Q: What does AM05+U+SOC give for CaMnSb2 in P4/nmm?
A: The magnetic moment is 0.0 μB/atom.

Q: What does PBEsol+SOC give for PuRuB4 in #65 (+3% strain applied along the [010] axis) (remark: not the ground state)?
A: The magnetic moment is 0.7 μB/atom.